Relaxed structures from a DFT study of interstitial C at the threading edge (a-type) dislocation in SiC (P63mc)

They can include metastable forms and reference structures, such as a clean host or a free molecule. Learned potentials proposed many of the starting structures, and made any amorphous part.

The defect in the dipole's cell (C241Si240, charge -2), relaxed in r2SCAN with forces of up to 0.20 eV/Å left:
481
Lattice="13.9724 -16.1839 0.0157 16.7774 16.1839 -0.0009 0 0 10.0766" pbc="T T T"
Si 7.481 -5.968 0.008
Si 10.497 -5.935 0.009
Si 5.957 -3.425 0.004
Si 3.013 -3.27 0.008
Si 8.899 -3.328 0.022
Si 11.844 -3.197 0.014
Si 14.888 -3.144 0.013
Si 18.022 -3.044 0.018
Si 9.945 -0.523 0.019
Si 12.954 -0.444 0.012
Si 16.007 -0.383 0.029
Si 7.665 2.076 0.045
Si 13.939 2.308 0.005
Si 16.931 2.374 0.008
Si 9.013 4.903 0.003
Si 18.193 5.107 0.005
Si 21.204 10.249 0.005
Si 4.815 -0.774 0.066
Si 7.125 -0.814 0.124
Si 19.126 -0.258 0.105
C 14.816 -13.958 1.889
C 13.487 -11.268 1.892
C 16.615 -11.298 1.902
C 10.426 -11.247 1.882
C 8.99 -8.597 1.883
C 12.033 -8.604 1.891
C 15.111 -8.583 1.898
C 18.236 -8.555 1.905
C 21.333 -8.527 1.907
C 7.479 -6.005 1.88
C 10.501 -5.968 1.891
C 13.526 -5.906 1.897
C 16.614 -5.842 1.901
C 19.763 -5.691 1.911
C 22.888 -5.709 1.903
C 5.954 -3.456 1.868
C 8.917 -3.372 1.894
C 3.018 -3.27 1.887
C 11.853 -3.23 1.901
C 14.879 -3.169 1.904
C 24.635 -3.076 1.893
C 17.998 -3.047 1.913
C 21.388 -2.798 1.905
C 7.324 -0.791 1.924
C 4.667 -0.689 1.907
C 1.831 -0.494 1.872
C 10.047 -0.55 1.89
C 12.966 -0.459 1.895
C 15.945 -0.399 1.911
C 26.573 -0.414 1.887
C 29.6 -0.446 1.89
C 23.567 -0.322 1.878
C 18.873 -0.15 1.917
C 4.032 2.122 1.87
C 7.535 2.056 1.92
C 10.807 2.224 1.883
C 13.895 2.3 1.888
C 25.515 2.312 1.865
C 28.512 2.254 1.882
C 16.859 2.398 1.881
C 19.772 2.51 1.874
C 22.6 2.459 1.861
C 5.817 4.807 1.892
C 8.984 4.893 1.902
C 12.113 4.984 1.891
C 15.169 5.035 1.887
C 24.188 5.015 1.874
C 18.177 5.081 1.881
C 21.187 5.114 1.875
C 22.721 7.642 1.877
C 10.467 7.69 1.892
C 13.57 7.699 1.886
C 16.622 7.704 1.884
C 19.657 7.682 1.881
C 21.2 10.217 1.879
C 18.18 10.321 1.883
C 12.061 10.387 1.882
C 15.144 10.369 1.883
C 16.819 13.025 1.884
C 13.772 13.056 1.882
Si 13.203 -14.858 2.52
Si 11.918 -12.157 2.518
Si 15.008 -12.177 2.52
Si 10.495 -9.486 2.521
Si 13.561 -9.489 2.523
Si 16.667 -9.484 2.523
Si 19.791 -9.516 2.525
Si 8.993 -6.855 2.525
Si 5.947 -6.818 2.524
Si 12.024 -6.835 2.527
Si 15.089 -6.782 2.526
Si 18.215 -6.698 2.526
Si 21.322 -6.656 2.526
Si 7.453 -4.278 2.527
Si 4.456 -4.239 2.525
Si 10.418 -4.212 2.534
Si 13.404 -4.119 2.529
Si 16.498 -4.032 2.531
Si 26.147 -4.013 2.524
Si 22.958 -3.855 2.523
Si 19.708 -3.784 2.537
Si 5.993 -1.736 2.545
Si 3.192 -1.507 2.536
Si 11.567 -1.439 2.529
Si 14.538 -1.378 2.529
Si 28.029 -1.351 2.52
Si 17.62 -1.254 2.54
Si 24.972 -1.309 2.506
Si 21.825 -0.882 2.479
Si 5.501 0.988 2.519
Si 9.335 1.178 2.518
Si 2.327 1.263 2.51
Si 12.456 1.318 2.52
Si 15.478 1.384 2.524
Si 26.94 1.357 2.513
Si 18.386 1.512 2.514
Si 21.161 1.456 2.462
Si 23.975 1.451 2.492
Si 4.191 3.92 2.502
Si 7.431 3.865 2.523
Si 10.602 4.02 2.512
Si 13.689 4.088 2.518
Si 16.705 4.149 2.519
Si 25.654 4.076 2.51
Si 19.703 4.233 2.515
Si 22.653 4.186 2.507
Si 8.928 6.722 2.515
Si 12.036 6.784 2.516
Si 15.106 6.804 2.519
Si 18.141 6.822 2.52
Si 21.185 6.831 2.521
Si 24.227 6.754 2.517
Si 19.672 9.411 2.523
Si 10.472 9.515 2.512
Si 13.591 9.48 2.514
Si 16.648 9.461 2.519
Si 15.266 12.14 2.514
Si 18.273 12.074 2.521
Si 17.071 14.803 2.512
Si 8.738 -1.621 2.554
C 13.218 -14.866 4.418
C 11.93 -12.166 4.414
C 15.016 -12.177 4.419
C 10.499 -9.499 4.412
C 13.565 -9.493 4.419
C 16.67 -9.483 4.425
C 19.794 -9.529 4.432
C 8.991 -6.874 4.409
C 5.944 -6.831 4.404
C 12.022 -6.849 4.418
C 15.087 -6.789 4.426
C 18.218 -6.706 4.434
C 21.324 -6.665 4.433
C 4.461 -4.252 4.395
C 7.453 -4.309 4.399
C 10.411 -4.238 4.416
C 13.389 -4.138 4.424
C 16.487 -4.042 4.435
C 26.16 -4.015 4.426
C 22.955 -3.865 4.437
C 19.719 -3.794 4.443
C 6.008 -1.77 4.362
C 8.755 -1.682 4.422
C 3.209 -1.542 4.405
C 11.555 -1.476 4.42
C 14.515 -1.403 4.424
C 28.056 -1.364 4.415
C 17.587 -1.282 4.437
C 24.982 -1.314 4.403
C 5.293 1.015 4.374
C 9.464 1.203 4.402
C 2.3 1.269 4.414
C 12.454 1.306 4.422
C 26.964 1.345 4.408
C 15.441 1.37 4.424
C 23.994 1.428 4.388
C 21.092 1.454 4.423
C 18.323 1.551 4.422
C 7.423 3.808 4.418
C 4.182 3.93 4.408
C 10.605 4.021 4.414
C 13.675 4.077 4.418
C 16.687 4.146 4.417
C 25.659 4.059 4.405
C 19.685 4.245 4.394
C 22.642 4.156 4.391
C 8.922 6.707 4.418
C 24.223 6.737 4.404
C 12.033 6.782 4.416
C 15.101 6.799 4.414
C 18.135 6.821 4.406
C 21.182 6.822 4.4
C 19.673 9.403 4.401
C 10.472 9.508 4.417
C 13.595 9.478 4.412
C 16.65 9.454 4.407
C 15.282 12.13 4.406
C 18.283 12.058 4.401
C 17.099 14.783 4.406
C 21.753 -0.998 4.458
C 20.761 0.044 4.705
Si 14.821 -13.967 5.042
Si 10.435 -11.255 5.038
Si 13.502 -11.274 5.039
Si 16.628 -11.308 5.035
Si 8.988 -8.604 5.041
Si 12.034 -8.608 5.042
Si 15.115 -8.589 5.042
Si 18.241 -8.579 5.042
Si 21.331 -8.557 5.042
Si 7.474 -6.007 5.045
Si 10.488 -5.972 5.046
Si 13.514 -5.913 5.046
Si 16.607 -5.848 5.048
Si 19.758 -5.72 5.044
Si 22.893 -5.731 5.044
Si 5.975 -3.436 5.046
Si 3.045 -3.278 5.034
Si 11.819 -3.242 5.047
Si 14.845 -3.175 5.049
Si 24.652 -3.073 5.044
Si 21.381 -2.883 5.05
Si 4.758 -0.681 5.001
Si 1.9 -0.502 5.048
Si 29.65 -0.454 5.047
Si 26.609 -0.422 5.036
Si 23.57 -0.302 5.013
Si 7.647 1.699 5.045
Si 3.998 2.107 5.013
Si 10.838 2.217 5.029
Si 28.533 2.243 5.039
Si 13.879 2.279 5.047
Si 25.528 2.297 5.037
Si 22.6 2.413 5.021
Si 19.705 2.536 5.043
Si 5.835 4.749 5.021
Si 8.956 4.822 5.022
Si 12.097 4.971 5.034
Si 15.153 5.024 5.042
Si 24.185 4.998 5.034
Si 18.158 5.083 5.041
Si 21.181 5.101 5.033
Si 22.717 7.638 5.04
Si 10.459 7.664 5.03
Si 13.567 7.692 5.035
Si 16.619 7.701 5.038
Si 19.658 7.681 5.039
Si 21.209 10.224 5.041
Si 18.191 10.318 5.036
Si 12.067 10.381 5.032
Si 15.156 10.364 5.034
Si 16.852 13.018 5.032
Si 13.803 13.052 5.028
Si 8.887 -3.375 5.053
Si 17.973 -3.043 5.058
Si 7.314 -0.727 5.08
Si 9.989 -0.565 5.052
Si 12.915 -0.472 5.052
Si 15.91 -0.402 5.054
Si 18.866 -0.111 5.075
Si 16.823 2.384 5.063
C 14.838 -13.963 6.936
C 13.493 -11.266 6.929
C 16.616 -11.302 6.931
C 10.43 -11.245 6.924
C 8.996 -8.582 6.922
C 12.032 -8.594 6.929
C 15.11 -8.583 6.935
C 18.235 -8.575 6.942
C 21.333 -8.545 6.943
C 7.48 -5.996 6.92
C 10.487 -5.946 6.929
C 13.516 -5.898 6.936
C 16.611 -5.848 6.944
C 19.751 -5.727 6.945
C 22.877 -5.716 6.945
C 5.943 -3.496 6.908
C 3.03 -3.286 6.906
C 8.858 -3.344 6.924
C 11.81 -3.221 6.932
C 14.856 -3.168 6.94
C 24.605 -3.061 6.939
C 5.094 -0.795 6.894
C 6.744 -0.834 6.949
C 9.809 -0.551 6.944
C 2.015 -0.512 6.933
C 12.87 -0.468 6.939
C 29.67 -0.453 6.934
C 15.893 -0.412 6.94
C 26.602 -0.421 6.924
C 23.555 -0.334 6.892
C 4.065 2.116 6.925
C 7.613 2.06 6.947
C 10.824 2.231 6.932
C 28.528 2.249 6.927
C 13.89 2.295 6.937
C 25.514 2.302 6.919
C 16.869 2.358 6.947
C 22.617 2.518 6.882
C 19.75 2.559 6.906
C 5.83 4.783 6.926
C 8.998 4.891 6.921
C 12.117 4.99 6.927
C 15.172 5.031 6.93
C 24.197 5.042 6.912
C 18.169 5.103 6.92
C 21.184 5.159 6.901
C 10.468 7.688 6.926
C 13.571 7.705 6.926
C 16.62 7.718 6.921
C 19.652 7.702 6.914
C 22.722 7.666 6.915
C 21.196 10.222 6.915
C 18.183 10.33 6.916
C 12.055 10.397 6.926
C 15.149 10.38 6.922
C 16.843 13.028 6.916
C 13.78 13.063 6.918
C 17.991 -3.07 6.954
C 21.306 -2.837 6.951
C 18.871 -0.303 6.953
Si 4.573 -2.488 7.548
Si 22.322 0.827 7.549
Si 5.852 2.893 7.542
Si 9.127 3.067 7.549
Si 24.12 3.313 7.548
Si 7.389 5.757 7.547
Si 13.638 11.282 7.55
Si 15.383 13.959 7.548
Si 16.507 -13.11 7.563
Si 13.345 -13.044 7.562
Si 11.983 -10.363 7.56
Si 15.078 -10.386 7.56
Si 18.232 -10.443 7.56
Si 8.955 -10.315 7.559
Si 7.484 -7.705 7.563
Si 10.513 -7.697 7.564
Si 13.561 -7.686 7.563
Si 16.66 -7.671 7.564
Si 19.777 -7.609 7.564
Si 22.873 -7.583 7.565
Si 5.954 -5.167 7.564
Si 8.954 -5.079 7.569
Si 11.959 -4.999 7.565
Si 15.017 -4.963 7.566
Si 18.127 -4.881 7.568
Si 24.491 -4.862 7.562
Si 21.306 -4.752 7.567
Si 7.321 -2.518 7.57
Si 10.232 -2.322 7.567
Si 13.247 -2.255 7.566
Si 16.315 -2.193 7.572
Si 26.262 -2.193 7.56
Si 23.079 -2.079 7.558
Si 19.471 -2.043 7.582
Si 3.745 0.334 7.558
Si 8.056 0.312 7.606
Si 0.555 0.447 7.553
Si 11.227 0.449 7.569
Si 14.287 0.51 7.573
Si 25.168 0.54 7.552
Si 28.211 0.481 7.561
Si 17.276 0.584 7.597
Si 20.084 0.87 7.579
Si 12.29 3.191 7.562
Si 27.068 3.177 7.558
Si 15.327 3.253 7.574
Si 18.257 3.372 7.572
Si 21.192 3.466 7.553
Si 10.517 5.854 7.55
Si 13.619 5.916 7.558
Si 16.649 5.966 7.561
Si 19.663 5.988 7.561
Si 22.712 5.955 7.559
Si 21.19 8.515 7.56
Si 12.021 8.595 7.552
Si 15.103 8.608 7.556
Si 18.147 8.59 7.557
Si 19.728 11.162 7.557
Si 16.707 11.261 7.553
Si 18.423 13.903 7.552
C 8.945 -10.31 9.442
C 7.487 -7.696 9.444
C 5.958 -5.148 9.44
C 4.52 -2.484 9.432
C 7.401 -2.517 9.443
C 3.555 0.367 9.432
C 25.051 0.553 9.442
C 22.049 0.836 9.44
C 27.035 3.189 9.441
C 24.094 3.318 9.421
C 18.307 3.377 9.441
C 21.205 3.512 9.419
C 16.666 5.972 9.447
C 19.669 6.004 9.439
C 22.718 5.97 9.435
C 21.194 8.523 9.442
C 15.103 8.616 9.449
C 18.143 8.596 9.445
C 19.713 11.163 9.446
C 13.621 11.292 9.447
C 16.69 11.27 9.447
C 18.372 13.914 9.445
C 15.335 13.967 9.444
C 14.431 -15.724 9.454
C 16.467 -13.093 9.462
C 13.307 -13.033 9.455
C 11.969 -10.356 9.452
C 15.062 -10.376 9.462
C 18.225 -10.431 9.469
C 10.517 -7.695 9.452
C 13.563 -7.677 9.46
C 16.662 -7.662 9.466
C 19.775 -7.59 9.473
C 22.876 -7.569 9.471
C 8.978 -5.079 9.453
C 11.98 -4.989 9.461
C 15.037 -4.95 9.465
C 18.141 -4.868 9.471
C 24.481 -4.854 9.462
C 21.311 -4.745 9.478
C 10.298 -2.307 9.459
C 13.306 -2.239 9.464
C 16.376 -2.18 9.474
C 26.217 -2.184 9.459
C 19.56 -2.052 9.498
C 23.039 -2.077 9.459
C 8.303 0.365 9.461
C 11.348 0.475 9.453
C 14.387 0.532 9.463
C 28.132 0.491 9.452
C 17.429 0.614 9.469
C 20.408 0.867 9.455
C 5.836 2.876 9.457
C 9.171 3.104 9.464
C 12.334 3.215 9.456
C 15.372 3.274 9.454
C 7.39 5.776 9.458
C 10.535 5.877 9.457
C 13.637 5.931 9.452
C 12.023 8.606 9.451
Si 14.805 -13.957 10.078
Si 13.477 -11.259 10.079
Si 16.604 -11.3 10.082
Si 10.416 -11.233 10.075
Si 8.991 -8.569 10.08
Si 12.029 -8.585 10.08
Si 15.107 -8.576 10.081
Si 18.233 -8.572 10.082
Si 21.332 -8.541 10.085
Si 13.525 -5.883 10.084
Si 16.618 -5.835 10.083
Si 19.749 -5.725 10.087
Si 22.879 -5.72 10.08
Si 24.585 -3.052 10.074
Si 21.31 -2.869 10.078
Si 1.911 -0.493 10.066
Si 26.521 -0.404 10.077
Si 29.605 -0.439 10.08
Si 23.391 -0.297 10.083
Si 4.029 2.111 10.067
Si 10.861 2.242 10.077
Si 25.473 2.319 10.063
Si 28.491 2.26 10.074
Si 19.823 2.548 10.082
Si 22.574 2.521 10.07
Si 5.83 4.778 10.068
Si 12.135 4.997 10.076
Si 15.191 5.041 10.079
Si 24.184 5.048 10.073
Si 21.189 5.18 10.082
Si 10.475 7.692 10.071
Si 13.576 7.711 10.073
Si 16.627 7.722 10.077
Si 19.657 7.718 10.08
Si 22.726 7.681 10.079
Si 18.178 10.339 10.078
Si 12.05 10.404 10.066
Si 15.142 10.388 10.072
Si 16.818 13.043 10.074
Si 13.755 13.075 10.068

The defect in the dipole's cell (C241Si240, charge +1, net moment 1 μB), relaxed in r2SCAN:
481
Lattice="13.9724 -16.1839 0.0157 16.7774 16.1839 -0.0009 0 0 10.0766" pbc="T T T"
Si 19.752 -5.738 0.012
Si 3.01 -3.271 0.005
Si 8.901 -3.33 0.01
Si 11.848 -3.199 0.012
Si 14.891 -3.146 0.014
Si 18.029 -3.047 0.018
Si 9.941 -0.522 0.01
Si 12.951 -0.445 0.012
Si 16.003 -0.388 0.023
Si 4.05 2.112 0.011
Si 7.649 2.1 0.026
Si 10.85 2.242 0.008
Si 13.936 2.307 0.009
Si 9.01 4.914 0.004
Si 12.132 4.994 0.004
Si 15.187 5.042 0.005
Si 4.805 -0.773 0.077
Si 7.109 -0.801 0.112
Si 19.158 -0.258 0.096
C 5.957 -3.475 1.849
C 14.839 -13.965 1.899
C 10.419 -11.259 1.888
C 13.491 -11.277 1.897
C 16.628 -11.309 1.909
C 8.995 -8.601 1.881
C 12.034 -8.61 1.893
C 15.115 -8.587 1.902
C 18.235 -8.558 1.909
C 21.334 -8.535 1.911
C 7.485 -6.011 1.875
C 10.501 -5.966 1.888
C 13.528 -5.906 1.898
C 16.617 -5.84 1.903
C 22.909 -5.767 1.901
C 19.764 -5.713 1.914
C 8.905 -3.364 1.886
C 3.023 -3.267 1.887
C 11.848 -3.224 1.9
C 14.88 -3.162 1.907
C 24.629 -3.079 1.902
C 18.014 -3.037 1.918
C 21.422 -2.966 1.884
C 7.289 -0.757 1.938
C 4.674 -0.682 1.926
C 1.839 -0.493 1.874
C 10.025 -0.542 1.889
C 12.955 -0.454 1.896
C 15.948 -0.388 1.906
C 26.557 -0.413 1.89
C 29.6 -0.444 1.894
C 23.5 -0.313 1.87
C 18.881 -0.109 1.942
C 4.106 2.099 1.897
C 7.508 2.061 1.907
C 10.782 2.216 1.899
C 28.495 2.249 1.89
C 13.898 2.299 1.894
C 25.433 2.3 1.88
C 16.897 2.413 1.881
C 19.906 2.542 1.918
C 22.429 2.467 1.919
C 5.82 4.82 1.896
C 8.979 4.889 1.904
C 12.108 4.972 1.897
C 15.163 5.036 1.89
C 24.19 5.018 1.865
C 18.162 5.096 1.87
C 21.183 5.148 1.866
C 22.727 7.649 1.874
C 10.475 7.669 1.894
C 13.567 7.696 1.89
C 16.615 7.71 1.883
C 19.65 7.693 1.876
C 21.201 10.213 1.873
C 18.178 10.329 1.882
C 12.062 10.383 1.887
C 15.143 10.373 1.885
C 16.822 13.031 1.886
C 13.773 13.061 1.886
Si 13.204 -14.86 2.525
Si 11.916 -12.163 2.524
Si 15.017 -12.182 2.524
Si 10.498 -9.496 2.524
Si 13.564 -9.495 2.527
Si 16.671 -9.49 2.528
Si 19.789 -9.505 2.528
Si 8.999 -6.862 2.523
Si 5.95 -6.816 2.52
Si 12.027 -6.84 2.526
Si 15.093 -6.785 2.528
Si 18.214 -6.705 2.53
Si 21.328 -6.676 2.531
Si 4.45 -4.251 2.515
Si 7.454 -4.295 2.516
Si 10.418 -4.213 2.524
Si 13.405 -4.12 2.53
Si 16.502 -4.032 2.534
Si 22.99 -3.958 2.533
Si 26.154 -4.014 2.531
Si 19.722 -3.834 2.544
Si 5.973 -1.775 2.511
Si 8.72 -1.618 2.524
Si 3.192 -1.505 2.533
Si 11.557 -1.437 2.526
Si 14.53 -1.373 2.53
Si 17.593 -1.251 2.548
Si 22.002 -1.273 2.533
Si 24.963 -1.301 2.521
Si 28.025 -1.347 2.526
Si 5.719 0.972 2.471
Si 9.287 1.18 2.509
Si 2.37 1.256 2.505
Si 12.445 1.321 2.521
Si 15.492 1.394 2.527
Si 23.873 1.443 2.539
Si 26.903 1.357 2.52
Si 18.427 1.576 2.547
Si 4.21 3.916 2.502
Si 7.421 3.897 2.504
Si 10.595 4.019 2.516
Si 13.685 4.088 2.523
Si 25.643 4.066 2.52
Si 16.697 4.165 2.525
Si 19.688 4.328 2.533
Si 22.655 4.271 2.532
Si 8.93 6.724 2.518
Si 12.039 6.774 2.52
Si 15.102 6.809 2.522
Si 18.132 6.843 2.521
Si 24.232 6.764 2.519
Si 21.183 6.865 2.517
Si 19.666 9.418 2.52
Si 10.489 9.485 2.517
Si 13.593 9.48 2.518
Si 16.644 9.468 2.52
Si 15.266 12.144 2.517
Si 18.271 12.079 2.52
Si 17.071 14.806 2.514
C 21.153 2.201 2.572
Si 20.66 -0.039 3.907
C 21.123 1.814 4.024
C 5.953 -1.864 4.328
C 13.258 -14.866 4.424
C 11.94 -12.172 4.418
C 15.036 -12.186 4.424
C 10.504 -9.507 4.415
C 13.572 -9.502 4.422
C 16.678 -9.491 4.43
C 19.792 -9.516 4.437
C 9 -6.877 4.406
C 12.025 -6.854 4.417
C 5.945 -6.831 4.4
C 15.089 -6.794 4.428
C 18.217 -6.706 4.437
C 21.329 -6.678 4.439
C 4.444 -4.281 4.386
C 7.453 -4.328 4.391
C 10.412 -4.242 4.407
C 13.381 -4.138 4.423
C 16.481 -4.047 4.437
C 22.992 -3.951 4.446
C 26.176 -4.023 4.431
C 19.734 -3.796 4.446
C 8.745 -1.698 4.403
C 3.235 -1.528 4.407
C 11.509 -1.466 4.42
C 14.463 -1.4 4.425
C 28.08 -1.361 4.421
C 17.477 -1.294 4.434
C 25.024 -1.317 4.413
C 22.025 -1.231 4.41
C 5.659 1.055 4.417
C 9.256 1.178 4.426
C 2.409 1.26 4.416
C 12.379 1.309 4.426
C 26.969 1.345 4.414
C 15.405 1.374 4.427
C 23.971 1.408 4.41
C 18.287 1.591 4.432
C 4.214 3.926 4.412
C 7.411 3.871 4.418
C 10.577 4.008 4.42
C 13.66 4.074 4.422
C 25.659 4.054 4.413
C 16.67 4.162 4.421
C 22.667 4.221 4.394
C 19.661 4.302 4.395
C 8.923 6.712 4.421
C 12.032 6.765 4.42
C 15.095 6.802 4.416
C 18.122 6.836 4.404
C 21.18 6.841 4.393
C 24.235 6.753 4.404
C 19.664 9.402 4.397
C 10.49 9.48 4.422
C 13.6 9.472 4.415
C 16.649 9.462 4.407
C 15.291 12.133 4.409
C 18.289 12.066 4.4
C 17.124 14.788 4.409
Si 14.878 -13.97 5.046
Si 10.442 -11.264 5.044
Si 13.511 -11.283 5.044
Si 16.637 -11.313 5.041
Si 9.001 -8.605 5.043
Si 12.04 -8.618 5.045
Si 15.117 -8.595 5.046
Si 18.237 -8.569 5.048
Si 21.332 -8.549 5.05
Si 7.48 -6.029 5.042
Si 10.496 -5.982 5.045
Si 13.516 -5.918 5.047
Si 19.761 -5.727 5.049
Si 5.953 -3.52 5.046
Si 8.892 -3.42 5.05
Si 3.049 -3.281 5.034
Si 11.814 -3.242 5.046
Si 14.836 -3.176 5.049
Si 24.669 -3.09 5.047
Si 4.789 -0.7 5.002
Si 23.593 -0.351 5.045
Si 26.63 -0.427 5.044
Si 7.496 2.018 5.041
Si 4.109 2.112 5.023
Si 10.746 2.209 5.043
Si 28.552 2.24 5.044
Si 25.524 2.288 5.047
Si 22.604 2.468 4.976
Si 19.698 2.577 4.989
Si 5.819 4.807 5.033
Si 8.967 4.866 5.031
Si 12.089 4.961 5.04
Si 15.136 5.032 5.047
Si 24.206 5.023 5.045
Si 18.134 5.11 5.05
Si 21.179 5.13 5.037
Si 22.722 7.64 5.038
Si 10.472 7.657 5.036
Si 13.564 7.689 5.04
Si 16.61 7.712 5.04
Si 19.649 7.686 5.037
Si 21.199 10.201 5.039
Si 18.189 10.322 5.036
Si 12.076 10.373 5.037
Si 15.156 10.368 5.037
Si 16.857 13.021 5.035
Si 13.813 13.053 5.032
Si 16.605 -5.852 5.051
Si 22.915 -5.773 5.053
Si 17.964 -3.047 5.06
Si 21.452 -2.949 5.071
Si 7.261 -1.018 5.099
Si 9.95 -0.561 5.067
Si 1.918 -0.502 5.056
Si 12.878 -0.472 5.055
Si 29.669 -0.454 5.052
Si 15.851 -0.406 5.059
Si 18.712 -0.12 5.075
Si 13.833 2.282 5.05
Si 16.782 2.408 5.073
C 22.604 2.52 6.845
C 14.864 -13.966 6.94
C 10.435 -11.252 6.929
C 13.501 -11.272 6.934
C 16.627 -11.306 6.937
C 9.002 -8.585 6.922
C 12.037 -8.6 6.931
C 15.114 -8.587 6.939
C 18.234 -8.572 6.946
C 21.333 -8.545 6.948
C 7.484 -6 6.915
C 10.492 -5.95 6.926
C 13.518 -5.9 6.937
C 16.612 -5.847 6.947
C 19.752 -5.734 6.947
C 5.953 -3.499 6.907
C 8.868 -3.351 6.915
C 3.042 -3.28 6.903
C 11.81 -3.22 6.93
C 14.853 -3.166 6.94
C 24.611 -3.068 6.943
C 5.13 -0.783 6.876
C 6.768 -0.807 6.89
C 2.039 -0.508 6.938
C 9.797 -0.547 6.945
C 12.854 -0.464 6.941
C 29.687 -0.452 6.939
C 15.883 -0.409 6.946
C 26.614 -0.422 6.932
C 18.88 -0.307 6.932
C 23.572 -0.341 6.917
C 4.107 2.116 6.926
C 7.582 2.092 6.939
C 10.792 2.23 6.94
C 28.537 2.246 6.933
C 13.873 2.294 6.942
C 25.511 2.297 6.929
C 19.765 2.555 6.857
C 5.829 4.8 6.934
C 8.993 4.902 6.927
C 12.11 4.984 6.932
C 15.164 5.03 6.934
C 24.2 5.043 6.921
C 18.163 5.106 6.925
C 21.182 5.172 6.897
C 10.472 7.681 6.932
C 13.57 7.702 6.93
C 16.618 7.72 6.923
C 19.649 7.708 6.911
C 22.724 7.668 6.912
C 21.198 10.222 6.911
C 18.185 10.336 6.915
C 12.06 10.393 6.93
C 15.151 10.381 6.924
C 16.852 13.031 6.918
C 13.788 13.063 6.921
C 22.886 -5.737 6.952
C 17.993 -3.069 6.955
C 21.32 -2.864 6.963
C 16.863 2.36 6.955
Si 4.579 -2.492 7.546
Si 22.327 0.827 7.53
Si 24.11 3.306 7.543
Si 21.194 3.475 7.525
Si 16.522 -13.109 7.57
Si 13.356 -13.049 7.566
Si 11.988 -10.371 7.565
Si 15.081 -10.389 7.566
Si 18.228 -10.429 7.569
Si 8.963 -10.319 7.563
Si 7.49 -7.712 7.561
Si 10.52 -7.705 7.564
Si 13.565 -7.691 7.566
Si 16.66 -7.669 7.569
Si 19.776 -7.609 7.569
Si 5.957 -5.181 7.563
Si 8.962 -5.095 7.568
Si 11.965 -5.005 7.565
Si 15.019 -4.965 7.568
Si 18.13 -4.884 7.57
Si 24.496 -4.87 7.566
Si 21.314 -4.778 7.569
Si 7.34 -2.544 7.57
Si 10.242 -2.329 7.567
Si 13.248 -2.255 7.567
Si 16.315 -2.196 7.574
Si 26.268 -2.196 7.564
Si 19.489 -2.058 7.573
Si 23.088 -2.089 7.566
Si 3.758 0.342 7.567
Si 8.083 0.338 7.588
Si 0.566 0.447 7.559
Si 11.223 0.453 7.574
Si 14.277 0.513 7.577
Si 25.177 0.533 7.564
Si 28.22 0.478 7.567
Si 17.275 0.584 7.599
Si 20.096 0.869 7.55
Si 5.838 2.929 7.571
Si 9.123 3.093 7.562
Si 12.276 3.192 7.567
Si 27.07 3.17 7.565
Si 15.317 3.255 7.58
Si 18.266 3.369 7.555
Si 7.388 5.775 7.556
Si 10.52 5.86 7.558
Si 13.614 5.916 7.563
Si 16.641 5.969 7.564
Si 19.658 5.996 7.557
Si 22.716 5.959 7.557
Si 21.19 8.513 7.557
Si 8.906 8.593 7.556
Si 12.024 8.594 7.557
Si 15.1 8.61 7.558
Si 18.143 8.594 7.556
Si 19.729 11.161 7.556
Si 13.64 11.283 7.554
Si 16.707 11.263 7.555
Si 18.427 13.903 7.554
Si 15.388 13.959 7.552
C 8.947 -10.315 9.444
C 7.492 -7.697 9.44
C 5.962 -5.151 9.434
C 8.979 -5.077 9.45
C 4.522 -2.478 9.428
C 7.399 -2.503 9.436
C 3.567 0.371 9.435
C 8.282 0.378 9.444
C 20.411 0.882 9.443
C 22.046 0.851 9.427
C 24.071 3.31 9.435
C 18.321 3.372 9.442
C 21.2 3.534 9.389
C 16.66 5.972 9.447
C 19.663 6.013 9.435
C 22.72 5.977 9.432
C 21.195 8.523 9.439
C 18.14 8.601 9.443
C 19.715 11.166 9.444
C 16.689 11.273 9.448
C 18.375 13.915 9.445
C 15.337 13.968 9.447
C 14.437 -15.724 9.458
C 16.49 -13.099 9.473
C 13.313 -13.04 9.462
C 11.971 -10.364 9.457
C 15.068 -10.382 9.467
C 18.227 -10.428 9.475
C 10.52 -7.698 9.452
C 13.565 -7.68 9.463
C 16.664 -7.661 9.471
C 19.776 -7.596 9.476
C 22.88 -7.584 9.474
C 11.981 -4.988 9.46
C 15.039 -4.95 9.467
C 18.147 -4.869 9.475
C 24.482 -4.861 9.467
C 21.317 -4.777 9.471
C 10.295 -2.303 9.456
C 13.304 -2.237 9.464
C 16.378 -2.18 9.475
C 26.217 -2.188 9.464
C 19.575 -2.055 9.504
C 23.036 -2.087 9.468
C 11.338 0.477 9.455
C 14.381 0.532 9.464
C 25.044 0.546 9.451
C 28.133 0.488 9.457
C 17.438 0.604 9.481
C 5.842 2.889 9.469
C 9.159 3.111 9.469
C 12.323 3.208 9.464
C 27.023 3.179 9.453
C 15.372 3.271 9.461
C 7.39 5.78 9.463
C 10.534 5.872 9.462
C 13.632 5.926 9.457
C 12.023 8.603 9.455
C 15.1 8.616 9.451
C 13.622 11.292 9.45
Si 14.814 -13.961 10.085
Si 13.481 -11.265 10.084
Si 16.61 -11.301 10.088
Si 10.415 -11.242 10.081
Si 8.996 -8.574 10.078
Si 12.033 -8.591 10.083
Si 15.11 -8.579 10.085
Si 18.232 -8.568 10.087
Si 21.333 -8.54 10.089
Si 7.486 -5.975 10.08
Si 10.502 -5.94 10.083
Si 13.529 -5.886 10.085
Si 16.62 -5.835 10.085
Si 22.89 -5.743 10.079
Si 5.954 -3.434 10.064
Si 24.588 -3.058 10.08
Si 21.329 -2.921 10.064
Si 1.909 -0.495 10.068
Si 26.518 -0.409 10.079
Si 29.604 -0.441 10.084
Si 23.371 -0.294 10.07
Si 25.452 2.307 10.072
Si 28.487 2.253 10.081
Si 16.939 2.374 10.08
Si 22.535 2.531 10.067
Si 19.85 2.562 10.071
Si 5.829 4.798 10.073
Si 24.183 5.049 10.064
Si 18.189 5.114 10.069
Si 21.187 5.199 10.066
Si 10.48 7.686 10.075
Si 13.574 7.71 10.077
Si 16.622 7.726 10.076
Si 19.651 7.727 10.076
Si 22.73 7.686 10.075
Si 21.202 10.246 10.077
Si 18.174 10.343 10.077
Si 12.053 10.401 10.071
Si 15.14 10.389 10.074
Si 16.816 13.044 10.076
Si 13.756 13.074 10.071
